Formula; Space group; Theory; Result
Y2Co3Ni; R-3m, no. 166; r2SCAN meta-GGA; DOS(EF) 0.30 per eV per atom
Zr2Pd3Cu2; C2/m, no. 12; r2SCAN meta-GGA; atomic volume 15.8 Å^3/atom